Measurements on MgO (Fm-3m) find a shear modulus of 128 GPa. Measurements on MgO (NaCl type, Fm-3m) find a Young's modulus of 310 GPa (polycrystal). When magnesia (P4₂/mnm) is calculated with DFT-LDA, the Hill shear modulus is 36.49 GPa, the aggregate Young's modulus Y (VRH) is 99.56 GPa, the elastic stiffness constant C11 is 130.7 GPa, the elastic stiffness constant C12 is 107.1 GPa and the elastic stiffness constant C13 is 108.8 GPa. When NaIn₅S₈ (F4̄3m) is calculated with DFT (PBE), the Hill shear modulus is 13.29 GPa, the aggregate Young's modulus Y (VRH) is 36.76 GPa, the elastic stiffness constant C11 is 58.53 GPa, the elastic stiffness constant C12 is 49.16 GPa and the elastic stiffness constant C44 is 25.83 GPa. We ran MACE-MPA-0 (machine-learned potential) on TaMoN₂ (P6̄m2) and found that its Hill shear modulus is 147.1 GPa, its aggregate Young's modulus Y (VRH) is 390.9 GPa, its elastic stiffness constant C11 is 579.8 GPa, its elastic stiffness constant C12 is 265.5 GPa, its elastic stiffness constant C13 is 247.8 GPa and its elastic stiffness constant C33 is 757.3 GPa. We ran SevenNet-0 (machine-learned potential) on K₂PtC₂ (P3̄m1) and found that its Hill shear modulus is 13.82 GPa, its aggregate Young's modulus Y (VRH) is 36.09 GPa, its elastic stiffness constant C11 is 32.56 GPa, its elastic stiffness constant C12 is 14.74 GPa, its elastic stiffness constant C13 is 7.40 GPa and its elastic stiffness constant C33 is 229.5 GPa. When Zr₄CP₄ (I4/mmm) is calculated with PET-OMAD-S (machine-learned potential) (remark: doubtful: the cell is unstable against strain in DFT), the Hill shear modulus is 16.95 GPa, the aggregate Young's modulus Y (VRH) is 47.83 GPa, the elastic stiffness constant C11 is 167.7 GPa, the elastic stiffness constant C12 is 77.67 GPa, the elastic stiffness constant C13 is 61.49 GPa and the elastic stiffness constant C33 is 103.2 GPa. We ran PET-OMat-S (machine-learned potential) on CoIn₂TiN₄ (P6̄m2) and found that its Hill shear modulus is 31.84 GPa, its aggregate Young's modulus Y (VRH) is 88.49 GPa, its elastic stiffness constant C11 is 196.6 GPa, its elastic stiffness constant C12 is 124.6 GPa, its elastic stiffness constant C13 is 107.0 GPa and its elastic stiffness constant C33 is 151.7 GPa. Experimentally, ZnTe (F-43m) has a shear modulus of 23 GPa (polycrystal, 298 K), a Young's modulus of 61.1 GPa, a Poisson's ratio of 0.3 and a longitudinal speed of sound of 3.8 km/s (298 K). Experimentally, ZnTe (phase not stated) has a Debye temperature of 220 K (calorimetric, T to 0 limit, from fit to heat capacity data). We ran DFT (PBEsol) on zinc telluride (P6₄22) and found that its Hill shear modulus is 29.06 GPa, its aggregate Young's modulus Y (VRH) is 74.33 GPa, its Poisson's ratio (Hill) is 0.279, its longitudinal wave speed cL in a polycrystal is 3.856 km/s, its speed of sound (shear waves, polycrystal) is 2.136 km/s and its Debye temperature from elastic wave velocities is 241.8 K. As measured, LiF (Fm-3m) has a shear modulus of 45 GPa, a Young's modulus of 91 GPa, a C11 of 113.97 GPa (NaCl type, single crystal, 298 K, adiabatic), a C12 of 42 GPa (300 K), a C44 of 62.8 GPa (cubic, single crystal, 298 K) and a Poisson's ratio of 0.225. We ran PET-OMAD-S (machine-learned potential) on rocksalt lithium fluoride and found that its Hill shear modulus is 56.26 GPa, its aggregate Young's modulus Y (VRH) is 138.5 GPa, its elastic stiffness constant C11 is 143.6 GPa, its elastic stiffness constant C12 is 56.90 GPa, its elastic stiffness constant C44 is 67.01 GPa and its Poisson's ratio (Hill) is 0.231. When Mn₃Ni (Pm3̄m) is calculated with PET-OMat-S (machine-learned potential), the Hill shear modulus is 90.61 GPa, the aggregate Young's modulus Y (VRH) is 228.6 GPa, the elastic stiffness constant C11 is 220.6 GPa, the elastic stiffness constant C12 is 129.3 GPa, the elastic stiffness constant C44 is 142.9 GPa and the Poisson's ratio (Hill) is 0.262. When Cd₄Hg₂SSe₅ (P3m1) is calculated with Stillinger-Weber (force field), the Hill shear modulus is 27.75 GPa, the aggregate Young's modulus Y (VRH) is 71.16 GPa, the elastic stiffness constant C11 is 93.53 GPa, the elastic stiffness constant C12 is 36.32 GPa, the elastic stiffness constant C13 is 33.04 GPa and the elastic stiffness constant C33 is 98.18 GPa. When ScHf4AlN2 (P-6m2) is calculated with MACE-MPA-0 (machine-learned potential), the Hill shear modulus is 78.58 GPa, the aggregate Young's modulus Y (VRH) is 196.1 GPa, the elastic stiffness constant C11 is 250.9 GPa, the elastic stiffness constant C12 is 71.60 GPa, the elastic stiffness constant C13 is 72.70 GPa and the elastic stiffness constant C33 is 232.3 GPa. We ran PET-OMat-S (machine-learned potential) on LaNiCoGe₂ (I4̄m2) and found that its Hill shear modulus is 48.52 GPa, its aggregate Young's modulus Y (VRH) is 125.8 GPa, its elastic stiffness constant C11 is 170.1 GPa, its elastic stiffness constant C12 is 63.70 GPa, its elastic stiffness constant C13 is 80.83 GPa and its elastic stiffness constant C33 is 138.2 GPa. We ran MACE-MPA-0 (machine-learned potential) on ordered Hf₀.₅Ti₀.₅C (P4/mmm) and found that its Hill shear modulus is 191.0 GPa, its aggregate Young's modulus Y (VRH) is 454.7 GPa, its elastic stiffness constant C11 is 498.3 GPa, its elastic stiffness constant C12 is 147.0 GPa, its elastic stiffness constant C13 is 94.39 GPa and its elastic stiffness constant C33 is 535.7 GPa. When Ti3Mo2N5 (R-3m) is calculated with PET-OMat-S (machine-learned potential), the Hill shear modulus is 112.0 GPa, the aggregate Young's modulus Y (VRH) is 298.3 GPa, the elastic stiffness constant C11 is 435.1 GPa, the elastic stiffness constant C12 is 193.9 GPa, the elastic stiffness constant C13 is 245.9 GPa and the elastic stiffness constant C33 is 407.3 GPa. We ran MACE-MPA-0 (machine-learned potential) on PbTaAsO₆ (P312) and found that its Hill shear modulus is 41.75 GPa, its aggregate Young's modulus Y (VRH) is 108.7 GPa, its elastic stiffness constant C11 is 206.9 GPa, its elastic stiffness constant C12 is 99.04 GPa, its elastic stiffness constant C13 is 43.18 GPa and its elastic stiffness constant C33 is 106.6 GPa. We ran PET-MAD-S 1.6 (machine-learned potential) on TiPdSi₂ (Pmc2₁) and found that its Hill shear modulus is 36.67 GPa and its aggregate Young's modulus Y (VRH) is 101.2 GPa.